DFT results

Compound & Symmetry & Method & Magnetic moment [μB per atom] \\
\hline
RhSiP & Pmn2_1 & r²SCAN & 0.00 \\
Ga(NH3)I3 & R3 & r2SCAN+D4 & 0.00 \\
α-ZrNI & Pmmn & vdW-DF-cx & 0.00 \\
gold niobium sulfide AuNbS2 & P6_3/mmc & r²SCAN & 0.00 \\
YPt2B & P6222 & r²SCAN & 0.00 \\
Ca2SnO4 & Pbam & r²SCAN & 0.00 \\
Nb3TeI7 & P63mc & r2SCAN+rVV10 & 0.00 \\
tantalum ruthenium iridium boride Ta3Ru4Ir2B6 & P1 & r²SCAN & 0.00 \\
Pb2HgO2F2 & C2/m & r2SCAN+rVV10 & 0.00 \\
BiGa(PO4)2 & C2 & r²SCAN & 0.00 \\
lead tin oxide PbSn2O6 & Cm & r²SCAN & 0.00 \\
lithium barium copper silicide Li2BaCu2Si2 & R-3m & r²SCAN & 0.00 \\
K-Ni-In-Ga compound KNi2In6Ga3 & P6/mmm & r²SCAN & 0.00 \\
VNCl4 & P-1 & r2SCAN+D4 & 0.00 \\
BiTaOF6 & Pnma & r²SCAN & 0.00 \\
RhSBr & Pmmn & r2SCAN+rVV10 & 0.00 \\